r2SCAN+rVV10 predicts that bis(ethylcyclopentadienyl)ruthenium adsorbed on a full inhibitor layer of thiophene (bound by thiophene → C4H3S* + ½ H2; 3.9 per nm²), less one molecule per cell, on clean TiN (100) facet (cell footprint 1.78 nm²) has a shortest distance from the molecule's C to the surface's Ti of 2.93 angstrom, a height of the precursor Ru atom above the topmost heavy atom of the undisturbed layer of 0.2 angstrom and a total Bader charge of the adsorbed molecule of -0.02 e.